Simulation summary

Crystal & Space group & Theory & Result \\
\hline
hexagonal ZnNi$_{3}$YB & #191 & DFT (r2SCAN) & C$_{abs}$/V of a small sphere in water (400–700 nm) 20 μm²/μm³; C$_{abs}$/V of a small sphere in water (700–1350 nm) 5.3 μm²/μm³ \\
RbNaHfCl$_{6}$ & P-31c, trigonal & r2SCAN+rVV10 & calculated minimum direct band gap with spin-orbit coupling 4.77 eV \\
FeSn$_{2}$F$_{6}$ & P-1, triclinic & r2SCAN+U+rVV10 & net magnetization 0.00 μ_B/atom \\
Ba$_{5}$Gd$_{8}$Co$_{4}$O$_{21}$ & I4/m, tetragonal & r2SCAN+U & average partial charge on barium by Bader partitioning 1.53 e; average partial charge on gadolinium by Bader partitioning 2.09 e; average partial charge on cobalt by Bader partitioning 1.26 e; average partial charge on oxygen by Bader partitioning -1.40 e \\
KHoS$_{2}$ & R-3m, rhombohedral & r2SCAN+rVV10 & single-crystal elastic constant C11 106 GPa; single-crystal elastic constant C12 27.3 GPa; single-crystal elastic constant C13 28.2 GPa; single-crystal elastic constant C33 83.0 GPa; single-crystal elastic constant C44 32.8 GPa; single-crystal elastic constant C14 11.7 GPa \\
Ni$_{2}$PuO$_{6}$ & Pnnm, orthorhombic & r2SCAN+U & average Bader volume of Ni 8.2 Å3; average Bader volume of Pu 13.0 Å3; average Bader volume of O 12.0 Å3 \\
NaVH$_{3}$BP$_{2}$O$_{10}$ & C2/c, monoclinic & r2SCAN+U & P 3p orbital occupancy per atom 1.1; occupied P 3p band centre relative to the VBM -6.88 eV; O 2p orbital occupancy per atom 5.0; occupied O 2p band centre relative to the VBM -4.72 eV \\
C$_{12}$H$_{9}$CoO$_{4}$ & C2/c, monoclinic & r2SCAN+rVV10 & m$_{e}$* along b 1.3 mₑ; m$_{n}$* at 2° to the bc-plane normal 2.5 mₑ; electron mass 2° off the c-axis 23 mₑ \\
Cu$_{3}$CdCl$_{8}$ & C2/m, monoclinic & r2SCAN+rVV10 & energy above hull (E$_{hull}$) 33 meV/atom; cohesive energy per atom 2.95 eV per atom; density ρ 3.70 g cm⁻³ \\
BaRh$_{2}$Ga$_{9}$ & P6/mmm, hexagonal & DFT (r2SCAN) & first-neighbor distance r(Rh–Ga) 2.33 Å; first-neighbor distance r(Ba–Ga) 3.52 Å \\
PdAl$_{2}$ & I4/mmm, tetragonal & DFT (r2SCAN) & lightness (L*) 77; redness (a*) 3; CIELAB b* (+ yellow, − blue) -3; CIE 1976 a,b chroma 5 \\
MgCoMn$_{3}$O$_{8}$ & C2/m, monoclinic & r2SCAN+U & m$_{e}$* along b 1.0 mₑ; electron mass 3° off the c-axis 2.9 mₑ; m$_{n}$* at 3° to the bc-plane normal 19 mₑ \\